Simulation summary

* KLuC2O6 in C2/c: r2SCAN energy above hull 0.0 meV/atom, cohesive energy 6.04 eV/atom, density 4.41 g/cm³
* Ra2CuMnP4O14 in P1: r2SCAN+U sizes of spin moments (with spin-orbit coupling, Cu) 0.71 μB, sizes of spin moments (with spin-orbit coupling, Mn) 4.14 μB
* AlIrZrMg in F-43m: r2SCAN shear modulus 67.5 GPa, Young's modulus 176 GPa, Poisson ratio 0.30, density 8.39 g/cm³, hydrostatic bulk modulus 150 GPa, universal anisotropy index 1.4
* Pa2CrCdO8 in I-4: r2SCAN shifted to the HSE06 gap refractive index at long wavelengths 2.24, electronic permittivity 5.02, refractive index at 589 nm 2.32, birefringence at long wavelengths 0.009, birefringence at 589 nm 0.006, Abbe number 21
* AlIrFeTi in F-43m: r2SCAN gap slope with pressure 3.9 meV/GPa, calculated gap slope with log volume -0.91 eV, calculated least direct gap slope with log volume -1.03 eV, hydrostatic bulk modulus 230 GPa
* Ir3Ge2 in Cmcm, 193Ir Mössbauer spectrum: r2SCAN mean isomer shift against Ir metal -1.12 mm/s
* Ca2GaAl in Cmcm: r2SCAN mean Bader charge (Ca) 1.26 e, mean Bader charge (Ga) -1.94 e, mean Bader charge (Al) -0.58 e
* Cu2PdMg3 in P4/mmm: r2SCAN plasma frequency 7.65 eV, rms Fermi velocity 10.5 ×10⁵ m/s, resistivity times mean free path 9.03 ×10⁻¹⁶ Ω m², lowest plasma frequency 7.21 eV, highest plasma frequency 7.86 eV, resistivity times mean free path along best axis 8.43 ×10⁻¹⁶ Ω m²
* Ga8FeTb2 in P4/mmm: r2SCAN largest spin moment within a sphere without 4f moments 2.05 μB
* NaK3Se2 in Ibam: r2SCAN+rVV10 shifted to the HSE06 gap refractive index at 589 nm (along a) 2.00, refractive index at 589 nm (along b) 2.00, refractive index at 589 nm (along c) 1.98
* Fe2Zr2Ge2C in C2/m: r2SCAN largest spin moment within a sphere 2.25 μB
* Tl3PdRh2Y2Gd in Amm2: r2SCAN plasma frequency 3.42 eV, rms Fermi velocity 4.12 ×10⁵ m/s, resistivity times mean free path 19.3 ×10⁻¹⁶ Ω m², lowest plasma frequency 2.82 eV, highest plasma frequency 4.27 eV, resistivity times mean free path along best axis 13.7 ×10⁻¹⁶ Ω m²